Calculated properties

DFT (r2SCAN) gives LiPbNiF₆ [P-31c, No. 163] a net magnetic moment μ of 0.13 μ_B/atom.